DFT results

Calculations on an O atom (neighbours Zn at 1.93 Å (which has 4 O), In at 2.06 Å (6 O), In at 2.12 Å (5 O)) in glassy InGaZnO₄ (pristine structure from quench run 2, 1 eV line broadening, absolute energy scale set by the measured peak of ZnO) with LAK with a full core hole on r²SCAN geometries (remark: not checked against measurements; a learned potential made the glass) yield a X-ray absorption cross-section σ at O K-edge peak 1 of 4 of 0.84 Mb, a maximum cross-section σ_max of O K-edge absorption peak 2 of 4 of 0.94 Mb, an O K-edge XANES peak cross-section (peak 3 of 4) of 0.39 Mb and a cross section at the 4th of 4 maxima in the O K-edge XANES of 0.36 Mb.